DFT results

Compound	Symmetry	System	Method	Calculated band gap [eV]	experimental value
Al<sub>3</sub>ScMg<sub>2</sub>O<sub>8</sub>	Cm, No. 8	-	HSE06	5.20	-
SnGa<sub>2</sub>S	I-42d, No. 122	-	HSE06	0.76	-
Nb<sub>3</sub>Ta<sub>3</sub>As<sub>3</sub>Sb<sub>2</sub>P	C2, No. 5	(001) plane strained biaxially by -0.75%	HSE06	0.00	-
germanium(IV) oxide	Cc, No. 9	-	r2SCAN	4.30	GeO2 (rutile, P42/mnm): band gap 4.68 eV
ordered ZrSe<sub>1.75</sub>S<sub>0.25</sub>	Cm, No. 8	-	HSE06	1.08	-
InCuNiPd	I-4m2, No. 119	-	HSE06	0.00	-
ZnAuRhZr	I-4m2, No. 119	-	PBEsol	0.00	-
Tl<sub>2</sub>NaKI<sub>4</sub>	P2/m, No. 10	under uniaxial strain of +1.5% in the [100] direction	LDA	2.45	-
LiAgB2S4	I-4	-	DD-r2SCANH	3.39	-
ordered ZnSe<sub>0.75</sub>Te<sub>0.25</sub>	Pmm2, No. 25	under +3.6% shear between [100] and [001]	rVV10	0.86	-
ordered ZnS<sub>0.25</sub>Se<sub>0.75</sub>	I-42m, No. 121	under uniaxial strain of -1% in the [001] direction	HSE06	2.59	-
TlRb<sub>3</sub>Cl<sub>4</sub>	I4/mmm, No. 139	(100) plane strained biaxially by -3%	HSE06	4.61	-
AlIn<sub>5</sub>N<sub>4</sub>As<sub>2</sub>	P3m1, No. 156	-	rVV10	0.00	-
MoLuO<sub>4</sub>Cl	P-1, No. 2	-	r2SCAN+SOC	3.21	-
ordered In<sub>0.8</sub>Al<sub>0.2</sub>Sb	R3m, No. 160	-	r2SCAN	0.32	-
FeLaF<sub>6</sub>	Fm-3m, No. 225	(110) plane strained biaxially by +0.8%	CAM-B3LYP	8.49	-
discandium trisulfide	R-3, No. 148	-	HSE12+SOC	2.74	Sc2S3 (Fddd): band gap 2.8 eV
Ga<sub>3</sub>InPSb<sub>3</sub>	Pmm2, No. 25	-	HISS	1.15	-
In<sub>2</sub>Sr<sub>2</sub>PAs	P-6m2, No. 187	constrained to the Sr<sub>2</sub>Au<sub>2</sub>PAs lattice	PBEsol	0.00	-
Au<sub>4</sub>SnSiBi<sub>4</sub>	Pm, No. 6	(001) plane strained biaxially by -0.75%	HSE06	0.00	-
ordered GeSe<sub>0.5</sub>Te<sub>0.5</sub>	R-3m, No. 166	-	HSE06	0.51	-
BiAlCdTe	Cm, No. 8	-	AM05	0.00	-
RbKAgAs	P21/m	-	HSE06	1.68	-
YLa<sub>7</sub>Se<sub>12</sub>	C2, No. 5	-	PBEsol	1.76	-